## TaZrSe2Te2 (No. 164), neutral interstitial Te (Te_i), pure-element reservoirs, 24-atom supercell
r2SCAN-L results
remark: doubtful: it includes the strain energy of another functional's geometry
formation energy: 2.66 eV